non-crystalline In–Ga–Zn oxide with [In]:[Ga]:[Zn] = 2:1:1, O atom (bonded to 2 In and 2 Zn; 3.74 Å from the defect) at an O vacancy (charge 0; the missing O was bonded to 3 In; nearest metals In at 1.7 Å, In at 1.9 Å, In at 2.3 Å, In at 3.1 Å and Ga at 3.3 Å) | HSE06 on r2SCAN geometries (remark: such values missed their lab check; a learned potential made the glass) | ¹⁷O quadrupole coupling constant (C_Q) 1.00 MHz
gaseous MoO(OSiH2OSiH2OSiH2F)F3 | ωB97X-D3(BJ) | μ_tot 3.09 D
Sr_Zn substitutional defect at the 180° DW on (21-30) in wz-ZnO, an IDB* with a kink every 2½ cells, whose step moves those kinks, charge 0, one defect per 89 Å² of wall | LDA on r2SCAN+rVV10 geometries (remark: not checked against measurements) | binding energy of the defect to the domain wall, positive for attraction 0.140 eV | absolute domain-to-domain energy difference of the defect 0.001 eV
amorphous SiO2 with 4.1×10¹⁴ OH/cm², reaction Mo(CO)6 → Mo(CO)5* + CO at a full inhibitor layer of benzotriazole (bound by benzotriazole + OH* → C6H4N3* + H2O; 2.1 per nm²), less one molecule per cell,, 1.45 nm² cell, gas at 10 Pa | transition-state theory on ωB97M-V//r2SCAN+rVV10 (remark: not checked against measurements; one patch of a glass that a learned potential made; the reference layer relaxed to a lower form; the slab has a lower form; with estimated vibrations) | log10(net TOF / s⁻¹) at 150 °C, without competing reactions -8.0 | log10(net TOF / s⁻¹) at 250 °C, without competing reactions -6.4 | log10(net TOF / s⁻¹) at 350 °C, without competing reactions -5.3